First-principles data

Crystal  Space group  Case  Functional  Remark  Result
MoW2H3  Cmcm  -  hybrid DFT (HSE06)  -  average DOS within approximately ±0.4 eV of the Fermi level 0.305 states/eV per atom; GH 169.7 GPa; E_VRH 431.6 GPa; highest zone-center phonon frequency of the computed cell 1085 cm⁻¹; excess enthalpy over a mechanical mixture of P63/mmc WH and P63/mmc MoH -1.929 meV atom⁻¹; Poisson's ratio νH in the Hill approximation 0.272
YLu3Zr2P6  Amm2  +0.75% biaxial strain in the (010) plane  SOGGA  -  average DOS within approximately ±0.4 eV of the Fermi level 0.273 states/eV per atom
PbSi3  C2/m  -  r2SCAN+SOC  -  average DOS within approximately ±0.4 eV of the Fermi level 0.114 states/eV per atom
Ag2P2O7  C2/m  -  PBEsol+D3(BJ)  -  average DOS within approximately ±0.4 eV of the Fermi level 0.317 states/eV per atom
AgMg3Zn2  Amm2  -  OFR2  -  average DOS within approximately ±0.4 eV of the Fermi level 0.259 states/eV per atom; excess enthalpy over a mechanical mixture of P-62m AgZn5 and P-62m AgMg5 -32.85 meV atom⁻¹
Mo3AlCN  P-3m1  on the lattice of Ti3AlCN  SCAN+rVV10  -  average DOS within approximately ±0.4 eV of the Fermi level 0.758 states/eV per atom
Ta4Au  Fmmm  -  DFT (LDA)  -  average DOS within approximately ±0.4 eV of the Fermi level 0.937 states/eV per atom
MgRuO4  Pnc2  +1.6% biaxial strain in the (001) plane  r2SCAN-L  -  average DOS within approximately ±0.4 eV of the Fermi level 0.665 states/eV per atom; energy relative to the unstrained structure 3.638 meV atom⁻¹; mean in-plane normal stress in the tension-positive convention 3.670 GPa
TiV2SnS8  P2/m  -  HSE06+D3(BJ)  -  average DOS within approximately ±0.4 eV of the Fermi level 0.189 states/eV per atom; degree of spin polarisation around EF 57.99 %; largest atomic spin magnetic moment 1.397 μ_B
Ti3C2Ta  P63/mmc  -  rev-vdW-DF2  -  average DOS within approximately ±0.4 eV of the Fermi level 0.610 states/eV per atom
Zr4PdAg  P4/mmm  -  DFT (LDA)  -  average DOS within approximately ±0.4 eV of the Fermi level 0.671 states/eV per atom
Ga2SbTe3Se  Cm  -  hybrid DFT (HSE06)  -  average DOS within approximately ±0.4 eV of the Fermi level 0.373 states/eV per atom
Ir3RhCu  Cm  -  DFT-PBEsol  -  average DOS within approximately ±0.4 eV of the Fermi level 0.979 states/eV per atom; GH 165.2 GPa; E_VRH 423.0 GPa; highest zone-center phonon frequency of the computed cell 224.2 cm⁻¹; Poisson's ratio νH in the Hill approximation 0.280; longitudinal wave velocity of the polycrystalline aggregate 5.436 km s⁻¹
Ta2Nb2Co  I4/mmm  -  DFT (r2SCAN)  -  average DOS within approximately ±0.4 eV of the Fermi level 0.853 states/eV per atom; highest zone-center phonon frequency of the computed cell 252.9 cm⁻¹
ScTiSi  P4/nmm  -  DFT (r2SCAN)  -  average DOS within approximately ±0.4 eV of the Fermi level 0.807 states/eV per atom
Mg6Ga3Si2Ge  C2  -  r2SCAN+SOC  -  average DOS within approximately ±0.4 eV of the Fermi level 0.179 states/eV per atom
Y6BiO12  R-3  -4.5% biaxial strain in the (11-20) plane, other dimensions held  DFT-PBEsol  -  average DOS within approximately ±0.4 eV of the Fermi level 0.489 states/eV per atom; energy relative to the unstrained structure 66.00 meV atom⁻¹; mean in-plane normal stress in the tension-positive convention -18.92 GPa
Fe6BGe2  P-62m  -  r2SCAN+rVV10  -  average DOS within approximately ±0.4 eV of the Fermi level 0.445 states/eV per atom; degree of spin polarisation around EF -62.81 %; largest atomic spin magnetic moment 2.545 μ_B
Y2Sc  Cmcm  on the lattice of La2Sc  SG4  -  average DOS within approximately ±0.4 eV of the Fermi level 1.816 states/eV per atom
Sr2GeTe5  Cm  -  optB88-vdW  -  average DOS within approximately ±0.4 eV of the Fermi level 0.204 states/eV per atom
YAuLi  Cm  -  DFT-PBEsol  -  average DOS within approximately ±0.4 eV of the Fermi level 0.723 states/eV per atom; highest zone-center phonon frequency of the computed cell 417.3 cm⁻¹
TaNb2  Fd-3m  -  DFT (LDA)  -  average DOS within approximately ±0.4 eV of the Fermi level 0.874 states/eV per atom
Nb5V3Au4  P1  -  hybrid DFT (HSE06)  -  average DOS within approximately ±0.4 eV of the Fermi level 0.639 states/eV per atom
FeBe3  P4/mmm  -  r2SCAN-L  not the ground state; doubtful: it relaxed to a cell whose proportions differ from the given one's by over 8%  average DOS within approximately ±0.4 eV of the Fermi level 0.393 states/eV per atom; largest atomic spin magnetic moment 1.487 μ_B
antiperovskite Co3InN  -  -  DFT (r2SCAN)  -  average DOS within approximately ±0.4 eV of the Fermi level 0.410 states/eV per atom; degree of spin polarisation around EF -53.35 %; largest atomic spin magnetic moment 1.125 μ_B
HfTaPd10  C2/m  -  DFT (r2SCAN)  -  average DOS within approximately ±0.4 eV of the Fermi level 0.458 states/eV per atom; highest zone-center phonon frequency of the computed cell 220.2 cm⁻¹; excess enthalpy over a mechanical mixture of Cmmm TaPd5 and Cmmm HfPd5 -1.934 meV atom⁻¹
HfTaSi2O7  C2  -  PBEsol+SOC  -  average DOS within approximately ±0.4 eV of the Fermi level 0.258 states/eV per atom
Cu10InSn  C2/m  -  r2SCAN+SOC  -  average DOS within approximately ±0.4 eV of the Fermi level 0.271 states/eV per atom
BaLaTe2  C2/m  -  hybrid DFT (HSE06)  -  average DOS within approximately ±0.4 eV of the Fermi level 0.415 states/eV per atom
ordered Sr0.5Ca0.5Sb2  P-1  +0.5% biaxial strain in the (001) plane  AM05  doubtful  average DOS within approximately ±0.4 eV of the Fermi level 0.322 states/eV per atom
La2Zn3Hg3Si2  C2  -  hybrid DFT (HSE06)  -  average DOS within approximately ±0.4 eV of the Fermi level 0.216 states/eV per atom; excess enthalpy over a mechanical mixture of I4mm LaZn3Si and I4mm LaHg3Si -20.88 meV atom⁻¹
BaHfSbP  Cm  -  DFT (r2SCAN)  -  average DOS within approximately ±0.4 eV of the Fermi level 0.214 states/eV per atom; highest zone-center phonon frequency of the computed cell 299.6 cm⁻¹; excess enthalpy over a mechanical mixture of R-3m BaHfP2 and R-3m BaHfSb2 38.11 meV atom⁻¹